crystal; case; functional; remark; result
bare amorphous Al2O3; "reaction [C4H12NSi]* + Hf(NMe2)4 → NMe2* + [C4H12NSi]Hf(NMe2)3* (Hf(NMe2)4 = tetrakis(dimethylamido)hafnium) at a full inhibitor layer of (dimethylamino)trimethylsilane (bound by SiMe3(NMe2) → SiC4H12N* + CH3*; 0.9 per nm²), 1.11 nm² cell"; r²SCAN+rVV10; "an unconfirmed saddle; one patch of a glass that a learned potential made"; "Bader net atomic charge of the reacting Al at the saddle point 2.54 e; Bader net atomic charge of the reacting Hf at the saddle point 2.40 e"
interstitial H in amorphous In-Ga-Sn-Zn oxide (In:Ga:Sn:Zn = 2:1:1:2); charge state q = +1, hydroxyl with r(O–Zn) = 1.99, 2.03 Å, r(O–In) = 2.33 Å and r(H···O) = 1.67 Å to the next O; DFT-r2SCAN; "a learned potential made the glass; this method's wavenumbers just missed their lab check"; "harmonic O–H stretch wavenumber 3129 1/cm; oxygen–hydrogen bond length 0.994 Å; Bader charge of H 0.62 e"